First-principles data

Compound; Space group; Functional; Density of states within about 0.4 eV of the Fermi level [states/eV per atom]
Sn₂AsTe; R3m, rhombohedral; PBEsol; 0.402